According to HSE06 on r2SCAN geometries, an O atom (bonded to 2 Ga and 2 Zn; 3.32 Å from the defect) at interstitial H (charge -1; as a hydroxyl; nearest metals Ga at 2.3 Å, Zn at 2.4 Å, Ga at 2.6 Å, Ga at 2.7 Å and Zn at 2.8 Å) in a-Ga-Zn-O (cation ratio Ga:Zn = 1:2) (remark: such values missed their lab check; a learned potential made the glass; it may ionize in a larger cell; metals trap two of the electrons, and in HSE06 such forms are almost never as stable as charge +1) has a quadrupole coupling C_Q of ¹⁷O of -2.39 MHz.
According to LAK on r2SCAN geometries, an O atom (bonded to 4 Zn; 3.02 Å from the defect) at an O vacancy holding one H (charge -1; as H on metal; the missing O was bonded to 4 Zn; nearest metals Zn at 1.9 Å, Zn at 1.9 Å, Zn at 2.0 Å, Zn at 2.5 Å and In at 3.0 Å) in a-In-Zn-O (cation ratio In:Zn = 1:5) (remark: such values missed their lab check; a learned potential made the glass; it may ionize in a larger cell; metals trap two of the electrons, and in HSE06 such forms are almost never as stable as charge +1) has a quadrupole coupling C_Q of ¹⁷O of -1.09 MHz.
According to r2SCAN with semicore states, an O atom (bonded to 1 In and 2 Zn at 1.92 to 2.07 Å) in a-In-Zn-O (cation ratio In:Zn = 1:1) (defect-free, quenched sample 7) (remark: such values missed their lab check; a learned potential made the glass) has a quadrupole coupling C_Q of ¹⁷O of 4.33 MHz.
According to r²SCAN, an O atom (bonded to 4 In; 3.18 Å from the defect) at an O vacancy holding one H (charge +1; as H on metal; the missing O was bonded to 3 In; nearest metals In at 2.1 Å, In at 2.2 Å, In at 2.5 Å, Zn at 3.1 Å and Zn at 3.1 Å) in a-In-Zn-O (cation ratio In:Zn = 2:1) (remark: such values missed their lab check; a learned potential made the glass) has a quadrupole coupling C_Q of ¹⁷O of 3.42 MHz and a field-gradient asymmetry η of 0.15.
According to r²SCAN, an O atom (bonded to 1 In, 1 Ga and 1 Zn; 3.94 Å from the defect) at an O vacancy (charge +2; the missing O was bonded to 4 Zn; nearest metals Zn at 2.3 Å, Zn at 2.4 Å, Zn at 2.4 Å, Zn at 3.3 Å and Zn at 3.4 Å) in glassy InGaZnO4 (remark: such values missed their lab check; a learned potential made the glass) has a quadrupole coupling C_Q of ¹⁷O of 4.73 MHz and a field-gradient asymmetry η of 0.59.
According to r²SCAN, an O atom (of a hydroxyl; neighbours Zn at 2.08 Å (which has 4 O), Zn at 2.08 Å (4 O), In at 2.17 Å (6 O); H at 0.987 Å; 0.99 Å from the defect) at interstitial H (charge +1; as a hydroxyl; nearest metals Zn at 2.5 Å, Zn at 2.5 Å, In at 2.6 Å, In at 2.7 Å and In at 2.8 Å) in amorphous 1:3:2 indium-gallium-zinc oxide (remark: such values missed their lab check; a learned potential made the glass) has a quadrupole coupling C_Q of ¹⁷O of -5.06 MHz and a field-gradient asymmetry η of 0.26.
According to LAK on r2SCAN geometries, an O atom (bonded to 2 Ga and 2 Zn; to 1 Ga and 2 Zn without the defect; 2.64 Å from the defect) at interstitial H (charge -1; as H on metal; nearest metals Zn at 1.6 Å, Zn at 1.8 Å, Ga at 2.5 Å, Zn at 3.1 Å and Zn at 3.3 Å) in amorphous In-Ga-Zn oxide (In:Ga:Zn = 1:3:6) (remark: such values missed their lab check; a learned potential made the glass; usually not the lowest form at this charge) has a quadrupole coupling C_Q of ¹⁷O of -2.14 MHz.
At the r²SCAN level, an O atom (bonded to 2 In and 1 Zn; 3.96 Å from the defect) at interstitial H (charge -1; as a hydroxyl; nearest metals Zn at 2.5 Å, Zn at 2.5 Å, Zn at 2.7 Å, Ga at 2.8 Å and In at 3.1 Å) in amorphous 1:1:2 indium-gallium-zinc oxide (remark: such values missed their lab check; a learned potential made the glass; it may ionize in a larger cell; metals trap two of the electrons, and in HSE06 such forms are almost never as stable as charge +1; includes a lasting rearrangement of the glass) shows a quadrupole coupling C_Q of ¹⁷O of 3.84 MHz and a field-gradient asymmetry η of 0.69.
At the r2SCAN with semicore states level, an O atom (bonded to 1 In and 2 Ga at 1.82 to 2.12 Å) in a-In-Ga-O (cation ratio In:Ga = 1:2) (defect-free, quenched sample 3) (remark: such values missed their lab check; a learned potential made the glass) shows a quadrupole coupling C_Q of ¹⁷O of 4.02 MHz.
At the LAK on r2SCAN geometries level, an O atom (bonded to 2 In and 1 Ga; 3.46 Å from the defect) at interstitial H (charge -1; as a hydroxyl; nearest metals In at 2.6 Å, Ga at 2.7 Å, In at 2.8 Å, Ga at 2.8 Å and In at 2.8 Å) in amorphous In-Ga-Zn oxide (In:Ga:Zn = 2:2:1) (remark: such values missed their lab check; a learned potential made the glass; metals trap two of the electrons, and in HSE06 such forms are almost never as stable as charge +1; includes a lasting rearrangement of the glass) shows a quadrupole coupling C_Q of ¹⁷O of 5.04 MHz.
At the r²SCAN level, an O atom (bonded to 1 In and 2 Ga; to 1 In and 3 Ga without the defect; 3.11 Å from the defect) at an O vacancy (charge 0; the missing O was bonded to 1 In, 1 Ga and 1 Zn; nearest metals In at 1.8 Å, Ga at 2.0 Å, Zn at 2.2 Å, In at 3.3 Å and In at 3.5 Å) in amorphous 2:3:1 indium-gallium-zinc oxide (remark: such values missed their lab check; a learned potential made the glass; includes a lasting rearrangement of the glass) shows a quadrupole coupling C_Q of ¹⁷O of 5.54 MHz and a field-gradient asymmetry η of 0.24.
According to HSE06 on r2SCAN geometries, an O atom (bonded to 3 In; 3.25 Å from the defect) at interstitial H (charge -1; as a hydroxyl; nearest metals Ga at 2.5 Å, In at 2.7 Å, Ga at 2.7 Å, In at 2.9 Å and Ga at 3.1 Å) in amorphous 3:1:1 indium-gallium-zinc oxide (remark: such values missed their lab check; a learned potential made the glass; it may ionize in a larger cell; metals trap two of the electrons, and in HSE06 such forms are almost never as stable as charge +1; includes a lasting rearrangement of the glass) has a quadrupole coupling C_Q of ¹⁷O of 4.42 MHz.
According to HSE06 on r2SCAN geometries, an O atom (of a hydroxyl; neighbours Ga at 1.95 Å (which has 6 O), In at 2.18 Å (6 O); H at 0.984 Å; 0.98 Å from the defect) at two interstitial H from a split H2 (charge 0; as one H on metal and a hydroxyl; the metals nearest to either H are In at 1.9 Å, In at 2.4 Å, Ga at 2.4 Å, In at 2.5 Å and In at 2.9 Å) in a-In-Ga-O (cation ratio In:Ga = 3:1) (remark: such values missed their lab check; a learned potential made the glass) has a quadrupole coupling C_Q of ¹⁷O of 6.33 MHz and a field-gradient asymmetry η of 0.67.
According to HSE06 on r2SCAN geometries, an O atom (bonded to 1 In, 1 Ga and 2 Zn; 3.43 Å from the defect) at an O vacancy (charge 0; the missing O was bonded to 2 In and 1 Zn; nearest metals In at 1.7 Å, In at 2.2 Å, Zn at 2.4 Å, In at 3.0 Å and In at 3.1 Å) in amorphous 2:1:3 indium-gallium-zinc oxide (remark: such values missed their lab check; a learned potential made the glass) has a quadrupole coupling C_Q of ¹⁷O of 1.84 MHz.
According to LAK on r2SCAN geometries, an O atom (bonded to 3 Ga; 3.01 Å from the defect) at an O vacancy holding two H (charge +2; as one H on metal and a hydroxyl; the missing O was bonded to 2 Ga and 1 Zn; nearest metals Ga at 1.8 Å, Ga at 2.1 Å, Zn at 2.5 Å, Ga at 2.9 Å and Ga at 3.1 Å) in a-Ga-Zn-O (cation ratio Ga:Zn = 5:1) (remark: such values missed their lab check; a learned potential made the glass) has a quadrupole coupling C_Q of ¹⁷O of 5.51 MHz.
At the HSE06 on r2SCAN geometries level, an O atom (bonded to 3 Ga; 3.42 Å from the defect) at an O vacancy holding one H (charge -1; as H on metal; the missing O was bonded to 3 Ga; nearest metals Ga at 1.7 Å, Ga at 1.8 Å, Ga at 2.2 Å, In at 3.2 Å and Ga at 3.4 Å) in a-In-Ga-O (cation ratio In:Ga = 1:5) (remark: such values missed their lab check; a learned potential made the glass; metals trap two of the electrons, and in HSE06 such forms are almost never as stable as charge +1) shows a quadrupole coupling C_Q of ¹⁷O of 5.17 MHz.
At the HSE06 on r2SCAN geometries level, an O atom (bonded to 1 In, 1 Ga and 1 Zn; 3.37 Å from the defect) at an O vacancy holding one H (charge -1; as H on metal; the missing O was bonded to 1 In and 2 Zn; nearest metals Zn at 1.7 Å, Zn at 1.9 Å, In at 2.3 Å, Ga at 3.3 Å and Ga at 3.7 Å) in amorphous 1:2:1 indium-gallium-zinc oxide (remark: such values missed their lab check; a learned potential made the glass; metals trap two of the electrons, and in HSE06 such forms are almost never as stable as charge +1) shows a quadrupole coupling C_Q of ¹⁷O of 4.56 MHz.
At the r²SCAN level, an O atom (bonded to 2 Ga and 1 Zn; 1.59 Å from the defect) at interstitial H (charge -1; as a hydroxyl; nearest metals Ga at 2.4 Å, Zn at 2.5 Å, Zn at 2.5 Å, Ga at 2.8 Å and Ga at 3.0 Å) in amorphous Ga-Zn oxide (Ga:Zn = 1:1) (remark: such values missed their lab check; a learned potential made the glass; metals trap two of the electrons) shows a quadrupole coupling C_Q of ¹⁷O of 3.48 MHz and a field-gradient asymmetry η of 0.44.
At the LAK on r2SCAN geometries level, an O atom (bonded to 2 In and 1 Ga at 1.80 to 2.32 Å) in a-In-Ga-O (cation ratio In:Ga = 2:1) (defect-free, quenched sample 3) (remark: such values missed their lab check; a learned potential made the glass) shows a quadrupole coupling C_Q of ¹⁷O of 4.21 MHz.
At the LAK on r2SCAN geometries level, an O atom (bonded to 2 Ga and 1 Zn; 3.62 Å from the defect) at an O vacancy holding two H (charge +2; as one H on metal and a hydroxyl; the missing O was bonded to 2 Ga and 1 Zn; nearest metals Zn at 1.7 Å, Ga at 1.8 Å, Ga at 3.1 Å, Ga at 3.3 Å and Ga at 3.3 Å) in a-Ga-Zn-O (cation ratio Ga:Zn = 2:1) (remark: such values missed their lab check; a learned potential made the glass; includes a lasting rearrangement of the glass) shows a quadrupole coupling C_Q of ¹⁷O of 3.14 MHz.
According to LAK on r2SCAN geometries, an O atom (bonded to 2 In and 1 Zn; 3.29 Å from the defect) at an O vacancy holding two H (charge 0; as two H on metals; the missing O was bonded to 2 In and 1 Zn; nearest metals Zn at 2.0 Å, In at 2.1 Å, Zn at 2.9 Å, In at 3.1 Å and Zn at 3.4 Å) in amorphous 2:1:2 indium-gallium-zinc oxide (remark: such values missed their lab check; a learned potential made the glass; includes a lasting rearrangement of the glass; the sign means little, as η is near 1) has a quadrupole coupling C_Q of ¹⁷O of 2.99 MHz.
At the r²SCAN level, an O atom (bonded to 2 In and 2 Zn; 2.67 Å from the defect) at an O vacancy with one H 2.1 Å away (charge -1; as H on metal; the missing O was bonded to 2 Ga and 1 Zn; the metals nearest to the vacant site are Ga at 1.6 Å, Zn at 1.9 Å, Ga at 1.9 Å, Ga at 2.7 Å and Zn at 3.4 Å) in amorphous 2:1:1 indium-gallium-zinc oxide (remark: such values missed their lab check; a learned potential made the glass; it may ionize in a larger cell; metals trap two of the electrons, and in HSE06 such forms are almost never as stable as charge +1) shows a quadrupole coupling C_Q of ¹⁷O of -3.40 MHz and a field-gradient asymmetry η of 0.21.
At the HSE06 on r2SCAN geometries level, an O atom (bonded to 4 Zn; 3.21 Å from the defect) at an O vacancy (charge 0; the missing O was bonded to 4 Zn; nearest metals Zn at 1.6 Å, Zn at 1.7 Å, Zn at 1.8 Å, Zn at 2.4 Å and Zn at 3.4 Å) in amorphous In-Zn oxide (In:Zn = 1:2) (remark: such values missed their lab check; a learned potential made the glass) shows a quadrupole coupling C_Q of ¹⁷O of 2.70 MHz.
According to LAK on r2SCAN geometries, an O atom (bonded to 1 In and 3 Ga; 3.46 Å from the defect) at an O vacancy (charge +2; the missing O was bonded to 1 In and 2 Ga; nearest metals Ga at 2.6 Å, In at 2.6 Å, Ga at 2.8 Å, Ga at 3.0 Å and Ga at 3.2 Å) in amorphous In-Ga-Zn oxide (In:Ga:Zn = 1:4:1) (remark: such values missed their lab check; a learned potential made the glass; the sign means little, as η is near 1) has a quadrupole coupling C_Q of ¹⁷O of -3.29 MHz.
According to r²SCAN, an O atom (bonded to 2 In and 1 Ga; 3.79 Å from the defect) at interstitial H (charge -1; as a hydroxyl; nearest metals Ga at 2.4 Å, Ga at 2.6 Å, Ga at 2.6 Å, In at 2.7 Å and In at 3.4 Å) in a-In-Ga-O (cation ratio In:Ga = 1:1) (remark: such values missed their lab check; a learned potential made the glass; metals trap two of the electrons, and in HSE06 such forms are almost never as stable as charge +1) has a quadrupole coupling C_Q of ¹⁷O of 4.42 MHz and a field-gradient asymmetry η of 0.82.
According to LAK on r2SCAN geometries, an O atom (bonded to 3 In at 2.07 to 2.12 Å) in a-In-Zn-O (cation ratio In:Zn = 5:1) (defect-free, quenched sample 7) (remark: such values missed their lab check; a learned potential made the glass) has a quadrupole coupling C_Q of ¹⁷O of 5.39 MHz.
At the HSE06 on r2SCAN geometries level, an O atom (bonded to 3 Ga; 2.67 Å from the defect) at an O vacancy holding one H (charge -1; as H on metal; the missing O was bonded to 3 Ga; nearest metals Ga at 1.4 Å, Ga at 1.5 Å, Ga at 2.6 Å, Ga at 2.8 Å and Ga at 3.4 Å) in glassy Ga2O3 (remark: such values missed their lab check; a learned potential made the glass; the structure isn't a minimum in HSE06; metals trap two of the electrons) shows a quadrupole coupling C_Q of ¹⁷O of 5.70 MHz.
At the LAK on r2SCAN geometries level, an O atom (bonded to 3 In and 1 Zn at 1.98 to 2.37 Å) in amorphous 4:1:1 indium-gallium-zinc oxide (defect-free, quenched sample 5) (remark: such values missed their lab check; a learned potential made the glass) shows a quadrupole coupling C_Q of ¹⁷O of 1.23 MHz.
According to r²SCAN, an O atom (bonded to 3 In; 3.67 Å from the defect) at an O vacancy holding one H (charge -1; as H on metal; the missing O was bonded to 3 In and 1 Zn; nearest metals In at 2.0 Å, In at 2.0 Å, Zn at 2.3 Å, In at 2.7 Å and Zn at 3.2 Å) in amorphous 4:2:3 indium-gallium-zinc oxide (remark: such values missed their lab check; a learned potential made the glass; it may ionize in a larger cell; metals trap two of the electrons, and in HSE06 such forms are almost never as stable as charge +1) has a quadrupole coupling C_Q of ¹⁷O of 4.11 MHz and a field-gradient asymmetry η of 0.86.
According to r²SCAN, an O atom (bonded to 1 Ga and 2 Zn; 2.75 Å from the defect) at an O vacancy holding one H (charge -1; as H on metal; the missing O was bonded to 4 Zn; nearest metals Zn at 1.6 Å, Zn at 1.8 Å, Zn at 2.1 Å, Zn at 2.3 Å and Zn at 3.1 Å) in amorphous Ga-Zn oxide (Ga:Zn = 1:5) (remark: such values missed their lab check; a learned potential made the glass; it may ionize in a larger cell; metals trap two of the electrons, and in HSE06 such forms are almost never as stable as charge +1; the sign means little, as η is near 1) has a quadrupole coupling C_Q of ¹⁷O of 3.43 MHz and a field-gradient asymmetry η of 0.91.